{"compound": "α-cristobalite SiO2(101) with 4.9 single silanols per nm²", "system": "O atom (in F4HO2W; bonded to H and O; donating an H bond to O) of the adsorbed product of the step O-WF5* + H2O2 → O-WF4(OOH)* + HF (earlier: WF6 binds at O-H and loses F as HF), coverage 0.61 per nm²", "method": "r2SCAN ΔSCF on r2SCAN+rVV10 geometries", "remark": "not checked against measurements; the product may have lower forms; less sure, as electrons probably drifted into a level that the hole pulls down", "O 1s BE shift (ref. O bound to H and O in H2O2 gas) [eV]": -1.21, "final-state (screening) part of the O 1s shift relative to O bonded to H and O in gaseous H2O2 [eV]": -2.11}
{"compound": "beta-SiC", "system": "Mn substituting for Si (Mn_Si), 3C polytype, charge 0, spin 3/2, about Cs symmetry, nucleus: Si with 4 C at 1.88 to 1.89 Å, 3.09 Å from the atom with the most spin, mean of 2 alike, the lower in isotropic coupling's size of 2 such", "method": "DD-PBE0 on HSE06 geometries", "Voronoi spin population of the atom [electrons]": 0.010}
{"compound": "TiSi", "space_group": "Pnma", "system": "randomly placed F atoms on Si sites, 6.2 per 100 lattice sites, or 12% of the Si sites", "method": "DFT (PBEsol)", "remark": "many defects may have changed form on relaxing", "shortest F–F distance [Å]": 2.37, "d_min(F–Si) [Å]": 2.71, "d_min(F–Ti) [Å]": 1.94, "shortest Si–Si distance [Å]": 2.34, "d_min(Si–Ti) [Å]": 2.45, "shortest Ti–Ti distance [Å]": 2.90}
{"compound": "RhAl", "space_group": "Pm-3m", "system": "Sb diffusing by the vacancy mechanism, Al-substitutional, in a pair with V_Al, rich limits at Δμ_i = 0 or zero vacancy formation energy, whichever is reached first, without other compounds", "method": "r2SCAN meta-GGA", "remark": "this method missed its lab check; an upper bound; diffusion in real samples may be far faster", "Rh-rich activation energy for diffusion via equilibrium vacancies [eV]": 1.62, "Al-rich activation energy for diffusion via equilibrium vacancies [eV]": 3.41}